DFT results

With LC-ωPBE, we obtain for GaB3Sb2As2 [Cm] (+2% uniaxial strain along [010]) a theoretical direct gap Eg,dir of 5.574 eV.